Computed values

optB88-vdW//rev-vdW-DF2 run on HCl on Cl-precovered Mo(321) (9.0 Cl/nm²), 1.11 nm² cell (remark: the same calculation in rev-vdW-DF2 missed its lab check on clean surfaces; an adsorbed state may be short-lived; it binds differently on the clean surface) finished: shift in adsorption energy vs. the clean surface (positive if weaker) = 0.16 eV
r²SCAN+rVV10//rev-vdW-DF2 run on adsorbed HF on Ru(0001) with preadsorbed CO at 3.9 per nm², 1.02 nm² cell (remark: the same calculation in rev-vdW-DF2 missed its lab check on clean surfaces; it binds differently on the clean surface) finished: shift in adsorption energy vs. the clean surface (positive if weaker) = -0.23 eV